* rock salt barium monotelluride, La on the Ba site (LaBa), in the growth that favours it most: r²SCAN+rVV10 with HSE06 band edges formation energy with Fermi level at valence band top (charge +1) -1.88 eV, formation energy with Fermi level at valence band top (charge 0) 0.38 eV